Simulation summary

- Si2N2O in Cmc21, Bi on Si's site, charge +1: r2SCAN (remark: such values missed their lab check) initial-state O 1s BE shift vs. pristine bulk (one atom, 2.0 Å from defect center) 1.57 eV, initial-state N 1s core-level binding energy shift relative to the pristine crystal, averaged over 2 atoms at 2.0 Å from the defect center (lower value of 2 inequivalent site types at that distance) 1.50 eV, N 1s BE shift vs. defect-free bulk in the initial-state approximation (single atom 2.0 Å from the defect centre, higher-valued of 2 environments at this distance) 1.62 eV, N 1s binding-energy shift from the defect-free crystal in the initial-state approximation (average of 2 atoms 3.2 Å from the defect center) 0.90 eV, initial-state O 1s BE shift vs. pristine bulk (one atom, 3.3 Å from defect center) 0.81 eV, initial-state N 1s BE shift vs. pristine bulk (one atom, 3.6 Å from defect center) 0.76 eV
- adsorbate-free Ru(0001), surface Ru atom (bonded to 9 Ru, and to In of the adsorbate; level with the adsorbate-free surface's top heavy atom; one of 3 alike) beside reacted InMe3 (split into CH3In (on Ru) and 2 × CH3 (on Ru)), coverage 0.99 per nm²: RPBE ΔSCF on r2SCAN+rVV10 geometries (remark: its lab check passed, but had no case like this; other products may be lower) Ru 3d5/2 XPS peak position on a Fermi-referenced binding-energy scale calibrated with one measured line 279.62 eV, Ru 3d5/2 CLS relative to the substrate component -0.38 eV
- H + Ag system (two neutral atoms in free space), lowest electronic state found: scalar-relativistic r2SCAN energy of the highest occupied orbital at an internuclear distance of 1.2 Å -5.91 eV, energy of the highest occupied orbital at an internuclear distance of 1.3 Å -5.92 eV
- ordered Hf₀.₅Zr₀.₅O₂ in Pc, vacancy-hydrogen pair (V_{O}–Hᵢ), polar orthorhombic phase, Hf and Zr in alternate (001) planes, charge -3, at a 3-fold site of O, C1 symmetry, local vibrational mode: the 2nd highest of 3: RPBE at r2SCAN's lattice harmonic wavenumber for a supercell of 96 lattice sites with single-k-point sampling 1173 cm^-1
- amorphous SiO₂ film surface with an areal OH density of 4.1/nm², MoCl5 adsorbed on a full inhibitor layer of dichlorodimethylsilane (bound by SiMe2Cl2 + H* → SiC2H6Cl* + HCl; 2.8 per nm²), less one molecule per cell,, 1.45 nm² cell: optB88-vdW//r2SCAN+rVV10 (remark: not checked against measurements; one patch of a glass that a learned potential made; the slab has a lower form) adsorption energy of the intact molecule, negative when bound -0.86 eV
- Sr + Ta system (two neutral atoms in free space), lowest electronic state found, relative to the separate atoms: scalar-relativistic ωB97M-V (remark: not checked against measurements; lacks spin-orbit coupling, which matters here) pair interaction energy at an interatomic distance of 1.8 Å 8.352 eV, pair interaction energy at an interatomic distance of 2 Å 3.899 eV, pair interaction energy at an interatomic distance of 2.2 Å 1.937 eV, pair interaction energy at an interatomic distance of 2.4 Å 0.976 eV, pair interaction energy at an interatomic distance of 2.6 Å 0.269 eV
- gas-phase bond fission of SiHF₂I yielding SiHFI + F: r2SCAN-D4//ωB97X-D3(BJ) (remark: not checked against measurements) ΔE_diss(0 K) 6.50 eV
- NH3 adsorbed on Ir(111) precovered with 1.9 (EtCp) per nm², 1.61 nm² cell: rev-vdW-DF2 (remark: this method missed its lab check on clean surfaces; the clean surface's cell may differ in width) adsorption energy relative to that on the clean surface (positive = destabilized) 0.38 eV
- H/Si(100)-(2×1) at one H per dimer atom, reaction Si-H* + Hf(MeCp)2Me2 → Si-Hf(MeCp)2Me* + CH4 (Hf(MeCp)2Me2 = dimethylbis(methylcyclopentadienyl)hafnium), 1.18 nm² cell, gas at 10 Pa: transition-state theory on optB88-vdW//r2SCAN+rVV10 (remark: r2SCAN+rVV10 missed its lab check on sticking probabilities; crowded by its periodic images) Arrhenius activation energy of the surface reaction starting from the adsorbed state at 250 °C 1.08 eV, log k (base 10, k in s⁻¹) for the surface reaction from the adsorbed state at 250 °C 1.4
- Ar + Ge system (two neutral atoms in free space), lowest electronic state found, head-on collision, by centre-of-mass energy: scalar-relativistic Hartree-Fock (remark: not checked against measurements) distance of closest approach r0 at E = 1000 eV 0.519 Å, distance of closest approach r0 at E = 3000 eV 0.3452 Å
- Zr substituting for Mo in free-standing monolayer 2H-MoS₂: HSE06 (remark: such values missed their lab check) charge-state transition level (-/2-) referenced to the VBM 1.83 eV, charge-state transition level (-/2-) under the CBM 0.40 eV, position of the -1/-2 defect transition level relative to E_vac -4.55 eV
- Si2CN4 in Aea2, Mg on Si's site, with chemical potentials relative to the elements of -3.01 eV for Mg and -2.98 eV for Si: r2SCAN with HSE06 band edges (remark: the host itself is unstable; the chemical potentials are unsure; not converged with the cell's size; not checked against measurements) formation energy (charge -2, Fermi level at VBM) 7.75 eV, midgap formation energy 1.98 eV
- copper dialuminide (CuAl₂) in I4/mcm, free-standing (110) slab, 0.99 nm thick,, 9 atomic layers, both faces Al-terminated and cut 1.35 Å above the next Al layer, with 4.9 O atoms/nm² adsorbed in an ordered layer on the top face, 300 K, current along [1-1-1]: PBEsol on rescaled r2SCAN geometries (remark: not checked against measurements) conductance per unit width in the ballistic limit (Fermi energy shifted by -0.2 eV) 7.24 G₀/nm, conductance per unit width in the ballistic limit (Fermi energy shifted by -0.1 eV) 7.50 G₀/nm, conductance per unit width in the ballistic limit (Fermi energy shifted by +0.1 eV) 7.41 G₀/nm, conductance per unit width in the ballistic limit (Fermi energy shifted by +0.2 eV) 6.81 G₀/nm
- low-density amorphous InGaZnO₄ (5.53 g/cm³), hydroxyl's H at interstitial H (charge -1; with two electrons trapped on metals): HSE06 on r2SCAN geometries (remark: such values missed their lab check, which had only other elements; a learned potential made the glass; some sites may ionize in a larger cell; some sites aren't minima in HSE06; most sites include a lasting rearrangement of the glass; most sites are probably less stable than at charge +1) ²H C_Q magnitude (mean of 32 sites) 0.249 MHz, smallest absolute ²H quadrupole coupling constant C_Q among 32 sites 0.148 MHz, magnitude of the ²H NQCC C_Q, highest of 32 sites 0.310 MHz, 1σ width of the distribution of ²H quadrupolar coupling (C_Q) magnitudes over 32 sites 0.045 MHz, ²H C_Q magnitude (mean of the 5 sites on O bonded to 1 Ga and 1 Zn) 0.269 MHz, size of the quadrupole coupling C_Q of ²H (mean over the 3 sites where its O is bonded to 2 In) 0.268 MHz
- Te + Os system (two neutral atoms in free space), lowest electronic state found, classical scattering by the repulsive part of the potential, by centre-of-mass energy: scalar-relativistic LDA (remark: not checked against measurements) transport cross-section σtr at E = 100 eV 5.60 Å², transport cross-section σtr at E = 300 eV 3.72 Å², transport cross-section σtr at E = 1000 eV 2.15 Å², transport cross-section σtr at E = 3000 eV 1.21 Å²
- tungsten (100) surface (bcc) with one chemisorbed or physisorbed oxygen atom per cell, 161 Å² surface cell: r2SCAN + Boltzmann transport (remark: this method missed its lab check; the bare face reconstructs in this cell) degree of diffuse electron scattering, 1 - p (0 when purely specular) 0.549, (ρ_film − ρ0)·t/2 for a thick film with two identical surfaces 10.68 μΩ cm nm, diffuse-scattering cross-section of a single defect 19.6 Å², increase in ρt over the clean surface, normalized to 1 defect per nm² 3.82 μΩ cm nm
- 2H-tungsten disulphide, nitrogen-vacancy pair (N_{S}–V_{S}), 2H polytype, at the measured lattice, charge -1, atom: S with 3 W at 2.37 to 2.39 Å, 3.2 Å from the defect: HSE06 ΔSCF on r2SCAN geometries (remark: such values missed their lab check, which had only other elements) ΔBE(S 2p) vs. defect-free bulk -0.57 eV
- free-standing β-Ga₂O₃ (010) slab (C2/m phase) with 10 cation layers, indexed on a 12.2 × 3.0 × 5.8 Å cell, with 3 × (O replaced by 2 F) on each face per 69 Å² cell: r2SCAN+rVV10 (remark: not checked against measurements) specific surface energy (mean of both faces, relative to the crystal and free HF and H2O at 0 K) 0.35 J/m2, energy relative to the bulk β (C2/m) phase and free HF and H2O at 0 K 75.2 meV per cation, ΔE per O → 2 F exchange vs. the bare slab (HF in, H₂O out, negative if favorable) -2.061 eV, abs(E_vac(top face) − E_vac(bottom face)) 0.00 eV
- L12-ordered CuAu₃, r2SCAN structure: HSE06 + Boltzmann transport with a constant relaxation time (remark: the same calculation in r2SCAN missed its lab check on Hall coefficients for a constant mean free path) ordinary RH at 295 K (low-field limit, negative if electron-like) -0.510 ×10⁻¹⁰ m³/C
- gaseous [Sn(OiPr)4]2: PBE0-D3(BJ) permanent electric dipole moment 0.12 D, E(HOMO) -7.41 eV, calculated H-L gap 6.18 eV, ZPVE 2068.7 kJ mol⁻¹, molar entropy under standard conditions of pressure, 298 K 1121 J/(mol K), harmonic wavenumber of the strongest infrared band 1152 cm^-1
- wurtzite-type AlN with Sc substituting 33.3% of the cations in c-axis-oriented columns, stress-free, Al32Sc16N48 cell: PBEsol unit-cell edge length a 3.265 Å, c-axis lattice parameter 4.992 Å
- a-InGaO (In:Ga = 1:2), O atom (bonded to 1 In and 3 Ga; to 1 In and 2 Ga without the defect; 3.02 Å from the defect) at interstitial H (charge -1; as a hydroxyl; nearest metals Ga at 2.3 Å, Ga at 2.5 Å, In at 2.7 Å, Ga at 2.9 Å and In at 3.1 Å): r2SCAN (remark: not checked against measurements; a learned potential made the glass; metals trap two of the electrons, and in HSE06 such forms are almost never as stable as charge +1; without the cell's charged background, about 0.2 eV higher per unit of positive charge; with the core hole its sign may differ) initial-state contribution to the O 1s binding energy shift from the average over O atoms in the defect-free film 0.00 eV, initial-state contribution to the O 1s binding energy shift, referenced to the same atom with no defect present -0.11 eV
- 4H-SiC(0001) with an adlayer of H, neutral N atom on Si's site, 0.98 nm² cell: HSE06-D3(BJ)//r2SCAN+rVV10 (remark: includes a rearrangement of the surface; its k-points omit Γ, so the gap may be too wide; the dopant has lost some of that site's bonds) calculated gap of the thin slab with its surface states (with N in the fifth atomic layer) 1.82 eV, highest occupied level of the slab (with N in the fifth atomic layer, relative to vacuum) -5.55 eV, lowest unoccupied level of the slab (with N in the fifth atomic layer, relative to vacuum) -3.73 eV
- 4H-SiC (P63mc) with Sn on 6.25% of the Si sites (3.0×10²¹ cm⁻³), periodic array of neutral dopants, site beside 4 C (hexagonal), at the undoped r2SCAN lattice, site symmetry 3m, no spin-orbit coupling: TASK on r2SCAN geometries (remark: the same calculation in HSE06 missed its lab check; another form is close in energy, and other methods may prefer it; other states lie between the host-like edges) calculated change in the gap between the host-like VBM and CBM on doping -0.064 eV